First-principles data

## an extra Ir atom in amorphous HfAl2O5, charge 0, mean over cells' lowest sites
r2SCAN results
remark: not checked against measurements; a learned potential made the glass; the glass settled further in some cells
incorporation energy with respect to bulk Ir: 3.84 eV
incorporation energy relative to an isolated Ir atom: -3.26 eV

## MoSi<sub>2</sub> in I4/mmm, #139, Y at the Si position (Y<sub>Si</sub>), element-rich limits at μ<sub>i</sub> = μ<sub>i</sub>(pure element) or where a vacancy formation energy reaches zero, other compounds neglected
r2SCAN results
remark: not checked against measurements; may not be converged with the cell's size
dissolution energy of Y from bulk Y (Mo-rich): 2.44 eV
dissolution energy of Y from bulk Y (Si-rich): 3.14 eV

## NbSi<sub>2</sub> in P6<sub>2</sub>22, #180, Na at the Nb position (Na<sub>Nb</sub>), element-rich limits at μ<sub>i</sub> = μ<sub>i</sub>(pure element) or where a vacancy formation energy reaches zero, other compounds neglected
r2SCAN results
remark: not checked against measurements
dissolution energy of Na from bulk Na (Nb-rich): 4.26 eV
dissolution energy of Na from bulk Na (Si-rich): 2.65 eV

## RhSi in Pnma, Ga on Rh's site
RPBE on r²SCAN geometries results
remark: not checked against measurements
Ga impurity formation energy, referenced to bulk Ga and bulk Rh: 2.27 eV

## Ta<sub>4</sub>N<sub>5</sub> in I4/m, #87, Ru at the N position (Ru<sub>N</sub>), most favorable crystallographically distinct site, rich conditions limited only by the pure elements or spontaneous vacancies, no other intermetallics or compounds included
optB86b-vdW on r²SCAN geometries results
remark: not checked against measurements
dissolution energy of Ru from bulk Ru (Ta-rich): 1.88 eV
dissolution energy of Ru from bulk Ru (N-rich): 3.93 eV

## ZrN in Fm-3m, Bi on Zr's site, rich limits set by the pure elements or spontaneous vacancies, ignoring other compounds
r2SCAN results
remark: not checked against measurements
dissolution energy of Bi from bulk Bi (Zr-rich): 7.26 eV
dissolution energy of Bi from bulk Bi (N-rich): 5.05 eV

## TiRu in Pm-3m, #221, Re at the Ti position (Re<sub>Ti</sub>), element-rich limits at μ<sub>i</sub> = μ<sub>i</sub>(pure element) or where a vacancy formation energy reaches zero, other compounds neglected
optB86b-vdW on r²SCAN geometries results
remark: not checked against measurements; may not be converged with the cell's size
dissolution energy of Re from bulk Re (Ru-rich): 0.87 eV
dissolution energy of Re from bulk Re (Ti-rich): 2.40 eV

## Pd<sub>2</sub>Si in P-62m, #189, Ti at the Pd position (Ti<sub>Pd</sub>), most favorable crystallographically distinct site, rich conditions limited only by the pure elements or spontaneous vacancies, no other intermetallics or compounds included
PBEsol on r²SCAN geometries results
remark: not checked against measurements
dissolution energy of Ti from bulk Ti (Pd-rich): 0.18 eV
dissolution energy of Ti from bulk Ti (Si-rich): -0.97 eV

## Hf<sub>2</sub>Si<sub>2</sub>O<sub>5</sub>N<sub>2</sub> (amorphous), one He atom, most stable site in a single supercell, center 2.55 Å from the nearest unperturbed host atom, shortest guest–host distance d(He–O) = 2.59 Å
rev-vdW-DF2 on r²SCAN+rVV10 geometries results
remark: not checked against measurements; a learned potential made the glass; a structure isn't fully relaxed
solution energy (relative to the free gas, negative if bound): 0.09 eV

## Ni<sub>3</sub>Si in Pm-3m, #221, Ga at the Si position (Ga<sub>Si</sub>)
optB86b-vdW on r²SCAN geometries results
remark: not checked against measurements
Ga impurity formation energy, referenced to bulk Ga and bulk Si: 0.58 eV

## amorphous La2Si2O7, one Ne atom, at one cell's lowest site, centred 2.91 Å from the nearest atom of the undisturbed glass, closest contact Ne to O 2.92 Å
r²SCAN+rVV10 results
remark: not checked against measurements; a learned potential made the glass; a structure isn't fully relaxed
solution energy (relative to the free gas, negative if bound): -0.19 eV
zero-point energy correction to the solution energy: 0.02 eV

## ZrB2 in P6/mmm, F trapped at a vacancy of B, F next to 3 Zr and 4 B, including the vacancy's formation, F taken from F2 gas, removed B referred to the pure element
r²SCAN+rVV10 on rescaled r²SCAN geometries results
remark: not checked against measurements
dissolution energy neglecting zero-point vibrations: 2.48 eV
ZPE-corrected solution energy (ZPE from r2SCAN): 2.53 eV